Simulation summary

crystal & case & functional & remark & result \\
\hline
low quartz (SiO$_{2}$) & carbon-for-silicon substitution adjacent to the lithium interstitial, charge -1, C1 symmetry, local vibrational mode: the 3rd highest of 3, in a phonon gap & r2SCAN meta-GGA & its lab check passed, but had no case like this & mode frequency (harmonic) 982 1/cm; harmonic wavenumber ν̃ with the defect's carbon-12 atom replaced by carbon-13 972 1/cm; ¹⁸O-labelled mode wavenumber in the harmonic approximation (label replacing one ¹⁶O at 1.35 Å from the C of the defect) 962 1/cm \\
clean Si(111)-2×2 with adatoms & band of the symmetric Si-H stretch of SiH3 bonded to Si (one mode per cell) at the reacting site after the step Si2H6(g) → Si2H5* + H* (at an adatom and the nearest rest atom (bare Si and bare Si)), lateral cell size 1.5 nm² & r²SCAN+rVV10 & the product may have lower forms & harmonic normal-mode frequency 2192 1/cm; anharmonic frequency (Morse estimate) 2114 1/cm; harmonic frequency of the deuterated isotopologue (D replacing H) 1561 1/cm \\
β-Si$_{3}$N$_{4}$(0001) (NH$_{2}$: 6.0 nm⁻², NH: 6.0 nm⁻²) & band of the symmetric C-H stretch of CH3 bonded to N (mixed with the C-H stretch of CH3 bonded to N; 2 modes per cell) at the reacting site after the step N-H* + HfCp(NMe2)3 → N-Hf(C5H5)(NMe2)2* + HNMe2, lateral cell size 1.5 nm² & rev-vdW-DF2 & such values missed their lab check in r2SCAN+rVV10; the product may have lower forms & intensity-weighted ⟨ν̃_harm⟩ 2838 1/cm \\
hydroxylated monoclinic HfO2(-111), with 2.3 terminal OH and 2.3 bridging OH per nm² & band of the O-H stretch of hydrogen-bonded OH bonded to two Hf (one mode per cell) at the reacting site after the step O-H* + HfBr4 → O-HfBr3* + HBr, 1.3 nm² cell & r²SCAN+rVV10 & such values missed their lab check in r2SCAN+rVV10; the product may have lower forms & harmonic normal-mode frequency 3058 1/cm; harmonic frequency of the deuterated isotopologue (D replacing H) 2231 1/cm \\